DFT results

At the transition-state theory on r2SCAN+rVV10 (no better than guessing on published processes) level, the initial uptake of tricarbonyl(trimethylenemethane)ruthenium after the inhibitor acetylacetone (enol) (100 Pa; a full layer wherever it stays) on bare Pt(111) surface relative to amorphous SiO₂ with 4.1 OH nm⁻² (under 10 Pa of precursor) (remark: this method missed its lab check on sticking probabilities; first steps on ideal surfaces, not a film's selectivity; one patch of a glass that a learned potential made; the reference surface relaxed to a lower form; the slab has a lower form; this approach missed its lab check on selectivity; uptake on Pt(111) may be too high) shows a log10 of the uptake rate on Pt(111) over that on SiO2 (150 °C) of -12.6.